Simulation summary

- In5PAs3Sb [C2], substitutional germanium impurity at the arsenic site (GeAs) (site 2 of 3), 1/9 substitution: LDA (remark: doubtful: it includes the strain energy of another functional's geometry) substitutional energy 1.15 eV
- Sr4SSe3 [P2/c], substitutional antimony impurity at the selenium site (SbSe) (site 3 of 3), 1/12 substitution: DD-r²SCANH (remark: doubtful) calculated largest gap near EF 1.471 eV
- B2 MnPd [Pm-3m], Ag substituting for Mn, 12.5% Ag: PBEsol+DMFT (remark: not the ground state) max. long-lived d moment (PM state) 4.020 μB, largest unscreened (instantaneous) d-shell local moment 4.092 μB
- LaNb2Al4 (100) [I4/mmm], d_slab = 3.5 Å: r²SCAN+SOC electronic DOS in a window of about ±0.2 eV centered on the Fermi energy 1.194 states/eV per atom